Simulation summary

[r2SCAN] Cu1 H1 Mg1 O5 V1 in P212121: shear modulus = 44 GPa, E-modulus = 115 GPa
[r2SCAN] Al1 Ga1 Os3 Si3 in P-1: shear modulus = 126 GPa, E-modulus = 317 GPa
[r2SCAN+D4] As4 Bi4 O11 S1 in P-1: shear modulus = 24 GPa, E-modulus = 57 GPa
[r2SCAN] Bi1 Cs1 O6 Sc2 in R-3: shear modulus = 24 GPa, E-modulus = 62 GPa
[r2SCAN+rVV10] Ge11 N6 Sr14 in Pmmn: shear modulus = 35 GPa, E-modulus = 86 GPa
[r2SCAN] Bi1 Hf2 O7 Pr1 in Ima2: shear modulus = 75 GPa, E-modulus = 188 GPa
[r2SCAN] C1 Re2 in P63/mmc: shear modulus = 282 GPa, E-modulus = 693 GPa
[r2SCAN] Ga3 Ir3 Li3 Nb1 Ta2 in P3m1: shear modulus = 92 GPa, E-modulus = 238 GPa